First-principles data

Task: estimate the GGA-PBEsol result for phenacite-type Ge3N4 (+1% biaxial strain in the (0001) plane, other dimensions held).
Answer: strain energy E_s 3.433 meV per atom and average in-plane stress (σ_xx + σ_yy)/2 (tensile > 0) 4.341 GPa

Q: What does PET-OMAD-S (machine-learned potential) give for Ba4HfZr3O12 (space group #229) (+2% biaxial strain in the (001) plane)?
A: The strain energy E_s is 11.83 meV per atom and the average in-plane stress (σ_xx + σ_yy)/2 (tensile > 0) is 6.236 GPa.

Q: What does rigid-ion Morse (force field) give for Mg3ZnO4 (space group C2/m) (+1.5% biaxial strain in the (001) plane)?
A: The strain energy E_s is 4.270 meV per atom and the average in-plane stress (σ_xx + σ_yy)/2 (tensile > 0) is 4.707 GPa.

Task: estimate the PET-OMat-S (machine-learned potential) result for Ta3W2C5 (space group C2/m) (-3% biaxial strain in the (001) plane).
Answer: strain energy E_s 35.57 meV per atom and average in-plane stress (σ_xx + σ_yy)/2 (tensile > 0) -19.36 GPa

Q: What does GGA-PBEsol give for Ta2Mo2Co11Ni (space group #38) (-2.25% biaxial strain in the (001) plane, other dimensions held) (remark: doubtful)?
A: The strain energy E_s is 25.55 meV per atom.

Q: What does r²SCAN give for TaNb5Mo6Al4 (space group #5) (+2.4% biaxial strain in the (001) plane, other dimensions held)?
A: The strain energy E_s is 25.72 meV per atom and the average in-plane stress (σ_xx + σ_yy)/2 (tensile > 0) is 10.32 GPa.

Task: estimate the GGA-PBEsol result for LaPt5 (space group #191) (+3% biaxial strain in the (0001) plane, other dimensions held).
Answer: strain energy E_s 40.64 meV per atom and average in-plane stress (σ_xx + σ_yy)/2 (tensile > 0) 11.13 GPa

Q: What does GGA-PBE give for In2GeSiO7 (space group #8) (+3.6% biaxial strain in the (001) plane)?
A: The strain energy E_s is 16.13 meV per atom and the average in-plane stress (σ_xx + σ_yy)/2 (tensile > 0) is 5.692 GPa.

Task: estimate the SevenNet-l3i5 (machine-learned potential) result for Sr2NbTiO6 (space group #123) (-0.5% biaxial strain in the (001) plane).
Answer: strain energy E_s 0.713 meV per atom and average in-plane stress (σ_xx + σ_yy)/2 (tensile > 0) -1.774 GPa

Q: What does r²SCAN give for stannite Cu2HgGeS4 (+2% biaxial strain in the (001) plane, other dimensions held)?
A: The strain energy E_s is 7.388 meV per atom and the average in-plane stress (σ_xx + σ_yy)/2 (tensile > 0) is 3.074 GPa.

Q: What does GGA-PBEsol give for Mg2SnSiAs4 (space group #82) (-1% biaxial strain in the (110) plane)?
A: The strain energy E_s is 1.541 meV per atom and the average in-plane stress (σ_xx + σ_yy)/2 (tensile > 0) is -0.908 GPa.

Task: estimate the GGA-PBE result for LiAg3Cl4 (space group #215) (-1% biaxial strain in the (001) plane).
Answer: strain energy E_s 0.244 meV per atom and average in-plane stress (σ_xx + σ_yy)/2 (tensile > 0) -0.136 GPa

Task: estimate the MACE-MPA-0+D3(BJ) (machine-learned potential) result for 8H-SiC (space group P63mc) (+1.5% uniaxial strain along [11-20]).
Answer: strain energy E_s 2.903 meV per atom and uniaxial tensile stress (negative in compression) 5.977 GPa

Q: What does CHGNet 0.3.0 (machine-learned potential) give for ZrSnSi2O8 (space group #71) (-3% biaxial strain in the (001) plane)?
A: The strain energy E_s is 40.61 meV per atom and the average in-plane stress (σ_xx + σ_yy)/2 (tensile > 0) is -22.06 GPa.

Task: estimate the PET-MAD-S 1.6 (machine-learned potential) result for MgZnF4 (space group #65) (-0.8% uniaxial strain along [010]).
Answer: strain energy E_s 0.420 meV per atom and uniaxial tensile stress (negative in compression) -1.501 GPa

Q: What does CHGNet 0.3.0 (machine-learned potential) give for YFe3 (space group R-3m) (-0.75% uniaxial strain along [0001])?
A: The strain energy E_s is 0.296 meV per atom and the uniaxial tensile stress (negative in compression) is -0.847 GPa.

Q: What does PET-OMat-S (machine-learned potential) give for PdNiGeSi (space group #6) (+1.5% biaxial strain in the (001) plane)?
A: The strain energy E_s is 3.508 meV per atom and the average in-plane stress (σ_xx + σ_yy)/2 (tensile > 0) is 2.578 GPa.

Task: estimate the PET-OMat-S (machine-learned potential) result for CdInAlO4 (space group #74) (+2.4% biaxial strain in the (001) plane, other dimensions held).
Answer: strain energy E_s 12.39 meV per atom and average in-plane stress (σ_xx + σ_yy)/2 (tensile > 0) 6.270 GPa

Task: estimate the GGA-PBEsol result for MnS (space group R-3m) (+3.6% biaxial strain in the (0001) plane, other dimensions held) (remark: doubtful).
Answer: strain energy E_s 22.43 meV per atom

Q: What does EAM (force field) give for Ag (space group #12) (+2.4% biaxial strain in the (001) plane, other dimensions held)?
A: The strain energy E_s is 12.57 meV per atom and the average in-plane stress (σ_xx + σ_yy)/2 (tensile > 0) is 4.636 GPa.

Q: What does GGA-PBEsol give for ScInN2 (space group #166) (+1.6% biaxial strain in the (0001) plane, other dimensions held)?
A: The strain energy E_s is 9.082 meV per atom and the average in-plane stress (σ_xx + σ_yy)/2 (tensile > 0) is 7.405 GPa.

Q: What does MEAM (force field) give for α-Ti (space group P63/mmc) (+1.5% uniaxial strain along [1-100], other dimensions held)?
A: The strain energy E_s is 2.042 meV per atom and the uniaxial tensile stress (negative in compression) is 2.439 GPa.

Q: What does GGA-PBEsol give for PbSiGe2 (space group #115) (-1.2% uniaxial strain along [100])?
A: The strain energy E_s is 0.930 meV per atom and the uniaxial tensile stress (negative in compression) is -0.944 GPa.

Q: What does SevenNet-0 (machine-learned potential) give for Li4YTaO6 (space group C2) (+0.8% uniaxial strain along [100])?
A: The strain energy E_s is 0.160 meV per atom and the uniaxial tensile stress (negative in compression) is 0.593 GPa.